Cs2NpBr4F2 (space group C2/m) by r²SCAN+U → VBM offset between the two spin channels 0.41 eV, spin splitting between the conduction band edges 0.61 eV
RbMo(SO4)2 (space group P-3) by r²SCAN+U → VBM offset between the two spin channels 1.40 eV, spin splitting between the conduction band edges 0.17 eV
Li2YbVF8 (space group No. 82) by r²SCAN+U → VBM offset between the two spin channels 1.84 eV, spin splitting between the conduction band edges 3.48 eV
MgNi3F8 (space group No. 166) by r²SCAN+U+rVV10 → VBM offset between the two spin channels 0.03 eV, spin splitting between the conduction band edges 0.56 eV